Ge(110):H (1 H per top Ge), etch step (*Ge)(*GeH)2GeH + CF2(g) → (*Ge)(*GeH)GeH-CF2-*GeH (CF2 inserting into the Ge-Ge chain bond), simulation cell of 1.36 nm² / r2SCAN+rVV10 (remark: this method missed its lab check on barriers; a barrierless path may exist) / forward barrier from the adsorbed state 0.63 eV / saddle-point energy relative to the separated-reactant asymptote 0.47 eV / activation energy of the reverse reaction 1.77 eV / overall activation energy (maximum energy increase from any state to any subsequent state) 0.63 eV
low-cristobalite SiO₂(101) carrying 4.9 single (Q³) SiOH groups per 100 Å², reaction O-AlMe(OiPr)* + NH3 → O-AlMe(NH2)* + iPrOH (co-reactant's ligand exchange; following O-H* + AlMe2(OiPr) → O-AlMe(OiPr)* + CH4; the grafted Al is bonded to one O and one OH of the surface), in-plane supercell area of 1.63 nm² / r2SCAN+rVV10 (remark: this method missed its lab check on barriers) / forward barrier from the adsorbed state 0.61 eV / saddle-point energy relative to the reactant asymptote -0.22 eV / activation barrier for the reverse reaction, starting from the adsorbed products 0.03 eV
H/Si(100)-(2×1) with H-Si-Si-H dimers, etch step H(g) → H (on the site's neighbour Si), with the surface's Si-Si parted (the first reaction of H• near the Si-Si back bond of (*Si)2(*SiH)SiH; biaxially strained by -2%), simulation cell of 1.14 nm² / r2SCAN+rVV10 (remark: this method missed its lab check on barriers; another bond may react more easily; no saddle was found; semilocal DFT tends to lower or remove radicals' barriers) / barrier height above the first point on the reaction path 0.00 eV
β-Si₃N₄(101̄0) with surface group densities of 4.5 nm⁻² for NH₂ and 4.5 nm⁻² for NH, etch step (*N)3Si(OH) + H2O(g) → (*N)2Si(OH)2 + *NH (H2O breaking the Si-N back bond, with a neighbouring group of the surface as the proton's relay), simulation cell of 1.32 nm² / r2SCAN+rVV10 (remark: this method missed its lab check on barriers) / forward barrier from the adsorbed state 2.75 eV / saddle-point energy relative to the separated-reactant asymptote 2.13 eV / activation energy of the reverse reaction 2.43 eV
2×1-reconstructed Si(001) surface with its top layer of Ge, otherwise clean, reaction SiHCl* → SiH* + Cl* (decomposition of an adsorbed fragment; the group's Cl moves to a surface Ge atom that is two bonds from its site) bridging the two atoms of one dimer (Ge and Ge), in-plane supercell area of 2.36 nm² / HSE06-D3(BJ)//r2SCAN+rVV10 (remark: r2SCAN+rVV10 missed its lab check on barriers; other bonds change too) / reaction barrier 1.14 eV / reverse barrier height 0.61 eV
hydroxylated monoclinic HfO₂(1̄11), with 2.3 terminal OH and 2.3 bridging OH per nm², reaction O-H* + O-SiH(NMe2)2* → (O)2SiH(NMe2)* + HNMe2 (later ligand exchange; following O-H* + SiH(NMe2)3 → O-SiH(NMe2)2* + HNMe2; the grafted Si is bonded to one O of the surface), in-plane supercell area of 1.31 nm² / r2SCAN+rVV10 (remark: this method missed its lab check on barriers; a higher saddle may lie on the way; other bonds change too) / reaction barrier 0.96 eV